Simulation summary

formula, space group, case, theory, remark, work function [eV]
cubic Mn2FeGa(110) surface, -, d_slab = 6.0 Å, DFT-HSE06, doubtful, 4.46
SrIn5(10-10) surface, #191, d_slab = 9.0 Å, DFT-HSE06, -, 3.80
La6RhCo, R-3, "(11-20) surface, 10.1 Å film", DFT-PBEsol, -, 2.63
La3Ga2Ge4, -, "(001)-oriented film, with a thickness of about 8 Å, orientation given in the ordered crystal's own axes", optB88-vdW, -, 4.04
Fe6PdNi5(010) surface, #65, d_slab = 10.6 Å, DFT-HSE06, "doubtful: the run may have ended in a false, metastable or unconverged electronic or spin state", 4.15
TaNb2Mo3(010) surface, #38, d_slab = 4.8 Å, HSEsol, -, 3.76
Ti3Ir2Ge3(10-10) surface, #189, d_slab = 6.1 Å, DFT (LDA), -, 4.79
HfTi2Se6, #162, "two-dimensional crystal, 1-layer-thick film", rVV10, -, 5.38
Ir3Rh2, I4/mmm, "(110) surface, 7.6 Å film", DFT-r2SCAN, -, 5.46
La3AuZn2(110) surface, #123, d_slab = 10.5 Å, DFT (LDA), -, 3.12
MgLaGa2Al, I-4m2, "(100) surface, 10.8 Å film", v2-sregTM, -, 3.91
Mg4La2AuAg, Amm2, "(110) surface, 4.0 Å film", DFT-PBEsol, -, 2.72